{"compound": "MoP", "space_group": "P-6m2, No. 187", "system": "unsupported Ø 0.48 nm nanowire with [2-1-10] axial orientation, made, 4 atoms per repeat, as Mo2P2, in a competing spin state with moments of up to 0.21 μB that sum to 0.2 μB", "method": "r²SCAN", "total energy relative to the non-spin-polarised solution (per cell of 4 atoms) [eV]": -0.003}